Simulation summary

We ran r²SCAN on interstitial Pt in amorphous Ru50Ti50 (geometry-optimized from the largest cavities, site average) (remark: a learned potential made the glass) and found that its atoms-in-molecules (AIM) charge on Pt in its relaxed site is -1.45 e, its Bader volume of Pt at its equilibrium site is 21.0 Å3, its magnetic moment of Pt at rest (not at a saddle point) is 0 μB and its dNN of Pt at its relaxed site is 2.49 angstrom. When an O atom (bonded to 1 In, 1 Ga and 1 Zn; 2.89 Å from the defect) at an O vacancy holding one H (charge -1; as H on metal; the missing O was bonded to 1 In, 2 Ga and 1 Zn; nearest metals Ga at 1.8 Å, Ga at 2.2 Å, In at 2.5 Å, Ga at 3.0 Å and Zn at 3.2 Å) in amorphous In-Ga-Zn oxide (In:Ga:Zn = 3:2:1) is calculated with LAK on r2SCAN geometries (remark: such values missed their lab check; a learned potential made the glass; it may ionize in a larger cell; metals trap two of the electrons, and in HSE06 such forms are almost never as stable as charge +1; includes a lasting rearrangement of the glass), the ¹⁷O quadrupolar coupling constant C_Q is 4.51 MHz. We ran ωB97X-D3(BJ) on the Al(C2H5)3···CH3SH precursor complex on the gas-phase protolysis pathway to Al(C2H5)2(CH3S) + C2H6 (singlet state) and found that its ΔS with respect to the free reactants at 298 K and 1 bar is -165.9 J/(mol K) and its total Hirshfeld charge of the reactant 1 fragment is -0.29 e. We ran ωB97M-V//r2SCAN+rVV10 on the reaction Sr* + TMEDA(g) → Sr(TMEDA)* (TMEDA = tetramethylethylenediamine) at a top Sr atom (originally bonded to 7 F) on SrF2 (111) (A = 1.29 nm² per surface cell) (remark: not checked against measurements) and found that its ligand uptake energy (negative = exothermic) is -1.00 eV. When WC (P-6m2, No. 187) (WC-type, [0001] tension under a constant hydrostatic pressure of 4 GPa, other stress components relaxed, stress and strain relative to the hydrostatic state) is calculated with r²SCAN, the strain perpendicular to both the pulling direction and [2-1-10] at 1% axial extension is -0.2 %, the strain perpendicular to both the pulling direction and [2-1-10] at 2.5% axial extension is -0.4 %, the strain perpendicular to both the pulling direction and [2-1-10] at 5% axial extension is -0.8 %, the strain perpendicular to both the pulling direction and [2-1-10] at 7.5% axial extension is -1.2 %, the strain perpendicular to both the pulling direction and [2-1-10] at 10% axial extension is -1.6 % and the strain perpendicular to both the pulling direction and [2-1-10] at 12.5% axial extension is -1.9 %. When an O atom (bonded to 3 Zr at 2.02 to 2.45 Å and 1 Hf at 2.22 Å; 2.3 Å from the defect's centre; 2.7 Å into the amorphous Hf0.5Zr0.5O2 from the SiO2/Hf0.5Zr0.5O2 interface nearest the channel's lower face) at an O vacancy (charge +2; 0.9 Å into the amorphous Hf0.5Zr0.5O2 from the SiO2/Hf0.5Zr0.5O2 interface nearest the channel's lower face) in a stack of Hf0.5Zr0.5O2/SiO2 on Si(001) is calculated with r2SCAN ΔSCF on HSE06 geometries (remark: atoms' shifts narrowly missed their lab check; one small model of the interface; includes a wider rearrangement of the stack; atoms move off their sites; a final state kept from drawing electrons into an empty level; includes this model's interface dipole), the O 1s XPS peak shift on the binding-energy scale, measured from the mean position inside the defect-free amorphous SiO2 covering the top of the channel is -0.94 eV. We ran r2SCAN on r2SCAN+rVV10 geometries on an I atom (in I3Si; bonded to Si) of reacted SiI4 (split into I3Si (on Hf and O) and I (on Hf)) on clean monoclinic HfO2(-111) surface (surface coverage 0.76 nm⁻²) (remark: other products may be lower) and found that its atoms-in-molecules (AIM) charge on I in the ground state is -0.49 e, its net Bader charge of the core-ionized iodine atom, core-hole charge included is 0.13 e and its Bader electrons gained by the adsorbate upon core-hole creation (overestimates the charge transfer) is 0.16. We ran LDA on Pca2₁ ZrO2 with 6.25% Er on cation sites, compensated by vacancies on 1.56% of O sites (biaxially strained (+2%) (111) film, single Zr30Er2O63 SQS, coherent polarization reversal by exchange of the polar and nonpolar spacer layers) (remark: not checked against measurements) and found that its ΔEsw (switching barrier) is 14.5 meV per formula unit, its E_reversed − E_initial (dopants fixed in place) is 11.1 meV per formula unit and its ½ΔP on switching, c-axis component is 43.1 μC/cm². When the band of the symmetric C-H stretch of CH3 bonded to Ga (2 modes per cell) at the reacting site after the step Hf-O-H* + GaMe3 → Hf-O-GaMe2* + CH4 (earlier: HfCl4 binds at O-H and loses Cl as HCl, then H2O replaces the grafted group's Cl with OH, releasing HCl (three times)) on α-cristobalite SiO2(101) with a single-silanol density of 4.9 nm⁻² (A_cell = 1.6 nm²) is calculated with rev-vdW-DF2 (remark: such values missed their lab check in r2SCAN+rVV10; the product may have lower forms), the harmonic vibrational frequency (intensity-weighted average) is 2945 cm⁻¹. We ran r2SCAN-D4//ωB97X-D3(BJ) on gaseous Cr(C6H6)(CO)3 (name: (benzene)tricarbonylchromium) (remark: not checked against measurements; the double hybrid and the other functionals disagree; an electronic state is unsure) and found that its vertical ionization potential is 7.49 eV. We ran r2SCAN on r2SCAN+rVV10 geometries on a Cl atom (in ClH2Si; bonded to Si, and to La of the surface) of reacted SiH2Cl2 (split into ClH2Si (on La and O) and Cl (on La)) on bare hexagonal La2O3(0001) (coverage 0.83 per nm²) (remark: other products may be lower) and found that its atoms-in-molecules (AIM) charge on Cl in the ground state is -0.78 e. We ran r2SCAN+rVV10//rev-vdW-DF2 on the reaction SiH3CH3* → CH3* + SiH3* on Si-terminated PtSi(011) (axes b < a < c) precovered with 15.8 Si per nm² (lateral cell area: 1.58 nm²) (remark: the same calculation in rev-vdW-DF2 missed its lab check on clean surfaces' barriers; the surface itself rearranges; the layer rearranges into a lower form than its reference; the search may have missed a lower arrangement of the layer) and found that its reverse Ea relative to isolated adsorbed products is 3.15 eV. When gaseous Ir(MeCp)(CO) (name: carbonyl(methylcyclopentadienyl)iridium) is calculated with G0W0@ωB97X-D3(BJ)//ωB97X-D3(BJ) (remark: not checked against measurements; a ground state's spin is unsure), the binding energy of occupied level 7 counted down from the HOMO, degenerate levels counted once is 9.5 eV, the binding energy of occupied level 8 counted down from the HOMO, degenerate levels counted once is 10.0 eV, the binding energy of occupied level 9 counted down from the HOMO, degenerate levels counted once is 10.5 eV, the binding energy of occupied level 10 counted down from the HOMO, degenerate levels counted once is 10.9 eV, the binding energy of occupied level 11 counted down from the HOMO, degenerate levels counted once is 13.0 eV and the binding energy of occupied level 12 counted down from the HOMO, degenerate levels counted once is 13.3 eV. We ran r2SCAN on HSE06 geometries on Cl on C's site next to Ti on Si's site in 4H-SiC (P63mc) (4H polytype, charge -1, spin 1, on the quasi-cubic site of C and the quasi-cubic site of Si, about Cs symmetry, nucleus: C with 3 Si at 1.81 to 1.82 Å and 1 Ti at 2.05 Å, 2.05 Å from the atom with the most spin, mean of 3 alike) (remark: in a test radical the isotropic part was over 25% off the all-electron value) and found that its ¹³C isotropic hyperfine parameter a_iso is -4.84 MHz and its dipolar ¹³C hyperfine coupling constant T (A∥ = a_iso + 2T) is 1.45 MHz. We ran r2SCAN on r2SCAN+rVV10 geometries on a C atom (in CH3In; bonded to 3 H and In) of reacted InMe3 (split into CH3In (on Ta) and 2 × CH3 (on Ta)) on bare Ta(110) slab (surface coverage 0.81 nm⁻²) (remark: other products may be lower; a charge-transfer final state, so the main line may lie higher) and found that its net Bader charge of the core-ionized carbon atom, core-hole charge included is -1.20 e and its Bader electrons gained by the adsorbate upon core-hole creation (overestimates the charge transfer) is 0.84. When the Cd(Al) defect in α-Al2O3 (R-3c, No. 167) (charge +1, spin 1, about C3 symmetry, nucleus: Al with 6 O at 1.84 to 2.01 Å, 2.01 Å from the atom with the most spin) is calculated with r2SCAN on HSE06 geometries, the ²⁷Al CQ is 4.43 MHz and the atomic spin population (Voronoi partitioning) is -0.006 electrons. We ran binary-encounter-Bethe (BEB) theory on G0W0 levels//ωB97X-D3(BJ) on gaseous SnCp (name: (cyclopentadienyl)tin) (remark: not checked against measurements) and found that its electron-impact total ionization cross section (TICS) at 50 eV is 17.4 Å², its electron-impact total ionization cross section (TICS) at 70 eV is 17.5 Å², its electron-impact total ionization cross section (TICS) at 100 eV is 16.4 Å², its electron-impact total ionization cross section (TICS) at 200 eV is 12.3 Å², its electron-impact total ionization cross section (TICS) at 500 eV is 6.98 Å² and its electron-impact total ionization cross section (TICS) at 1000 eV is 4.17 Å². We ran r2SCAN on HSE06 geometries on Mn on Sn's site in rutile SnO2 (P42/mnm) (charge -1, spin 2, about C2h symmetry) and found that its sum of Mn atomic spin populations is 3.76 electrons, its sum of O atomic spin populations is 0.20 electrons and its sum of Sn atomic spin populations is 0.04 electrons. When the first intermediate in the aqueous cleavage of the Si-N bond of Si(NH2)2F-NHSiH3 (a cluster model of silicon nitride) by OH⁻ (6 further explicit waters, etchant at 1 mol/L, associative path; at this point: adduct) is calculated with ωB97M-V/SMD//B3LYP-D4, the Wiberg bond index (WBI) for the Si-N bond to the departing group is 0.73, the intrinsic atomic orbital (IAO) charge on the Si center is 1.77 e, the IAO charge q(N) of the leaving atom is -1.18 e and the Wiberg index of the Si–O bond just formed is 0.52. When the Si-O bond-breaking step in wet etching of SiO2 (modeled by the SiF3-OSi(OH)3 cluster) by liquid water (6 additional explicit water molecules, pure water, associative mechanism) is calculated with ωB97M-V/SMD//B3LYP-D4 (remark: this method missed its lab check), the electronic energy change from the isolated reactants to intermediate 3 (adduct) is -52.5 kJ/mol and the ΔE_elec of the product complex vs. separated reactants is -60.8 kJ/mol. We ran r²SCAN on the Cl-decorated N vacancy close to the interface of Si3N4 on Si(001) (distance from interface 1 into the Si: 0.1 Å) (remark: one site in one model; the defect moves or rebonds away from this site; includes a wider rearrangement of the stack; not checked against measurements) and found that its energy required to remove the Cl atom to a free neutral atom at fixed defect charge 0 is 3.84 eV, its chlorine binding energy referenced to the free atom for a Fermi level at the silicon valence band edge (positive when bound) is 3.74 eV, its chlorine binding energy referenced to the free atom for a Fermi level in the middle of the silicon band gap (positive when bound) is 3.84 eV and its binding energy relative to an isolated Cl atom with the Fermi level at the Si conduction band minimum (positive = bound) is 3.64 eV. When the elementary step SiH3Cl* → SiH2Cl* + H* over Ni/Si-terminated NiSi(111) with 7.8 Ni adatoms per nm² (lateral cell area: 1.16 nm²) is calculated with RPBE//rev-vdW-DF2 (remark: an adsorbed state may be short-lived; the saddle is mainly another motion than the bond's breaking), the reverse Ea relative to isolated adsorbed products is 0.96 eV. When Ti on Al's site in zinc-blende AlAs (F-43m) (net spin 0 μB at charge +1 and 1 μB at charge 0) is calculated with HISS + one-dimensional multiphonon theory with HSE06 coupling (remark: other routes probably dominate; such values missed their lab check badly, and real capture can be far faster), the hole capture cross-section σp at 300 K via direct multiphonon emission, defect charge q = 0 before capture is 2.9e-19 cm². We ran r2SCAN+rVV10 on rescaled rev-vdW-DF2 geometries on Zr-doped Al(111) (one substitutional dopant, site 2.4 Å below the surface) (remark: the same calculation in rev-vdW-DF2 missed its lab check on pure metals) and found that its E_sub (Zr replacing Al, solid Zr and Al as references) is -1.11 eV and its E_segr from a like site at 4.7 Å depth to this site (negative if exothermic) is 0.23 eV.